First-principles data

Compound & Space group & Case & Functional & Remark & Magnetic moment [μB per atom] \\
\hline
FeCo$_2$Pd & P3m1 & - & hybrid DFT (HSE06) & - & 1.9 \\
Mn$_{13}$Fe$_3$ & Amm2 & - & DFT (PBEsol) & doubtful & 0.1 \\
CrPt$_6$Au & P4/mmm & ferromagnetic & DFT (r2SCAN) & - & 0.4 \\
MoBr$_4$ & C2/m & +1.6% strain applied along the [001] axis & DFT (LDA) & - & 0.0 \\
PbSrCrSnO$_6$ & F$\bar{4}$3m & - & SCAN & - & 0.2 \\
VMn2Si & P4/mmm & - & DFT (LDA) & - & 0.1 \\
AgSmO2 & R-3m & - & hybrid DFT (HSE06) & - & 1.2 \\
Hf4VS8Te2 & P3m1 & - & hybrid DFT (HSE06) & - & 0.1 \\
TiFe$_2$CoNi & P4mm & fixed MnFe$_2$CoNi cell & DFT (r2SCAN) & - & 1.6 \\
AuCu3-type PuPt$_3$ & - & - & hybrid DFT (HSE06) & doubtful & 1.1 \\
wolframite-type NiMoO$_4$ & - & at 5 GPa & DFT (PBEsol) & - & 0.3 \\
Ba$_2$CuSi$_2$O$_7$ & P$\bar{4}$2$_1$m & - & DFT (PBEsol) & - & 0.1 \\